Computed values

Formula & Symmetry & Case & Theory & Nearest-neighbor distance averaged over all atoms [Å] & Slab thickness d between the centres of the outermost atoms [Å] & Shortest interatomic distance [Å] \\
\hline
ordered Hf$_{0.5}$Zr$_{0.5}$Si & Pmc2$_1$, #26 & (010) surface plane, film 10.6 angstroms in thickness & DFT (PBE) & 2.574 & 9.517 & 2.424 \\
B2 AgLi & - & (110) surface plane, film 13.2 angstroms in thickness & DFT (PBEsol) & 2.671 & 11.49 & 2.608 \\